Simulation summary

crystal; case; functional; remark; result
dissociative electron capture by gaseous SiHFClBr to give SiFClBr⁻ and atomic hydrogen; -; CCSD(T)//ωB97X-D3(BJ); not checked against measurements; Eth (thermochemical, 0 K) 1.10 eV
an intermediate of the gas-phase ligand exchange ZnCl2 + Al(CH3)3 → Zn(CH3)Cl + Al(CH3)2Cl; singlet, with both the old and the new bonds; ωB97X-D3(BJ); -; "Al-Cl bond distance (bond that forms during the reaction) 2.29 Å; bond order (Mayer) of the Al–Cl bond formed on going from reactants to products 0.55"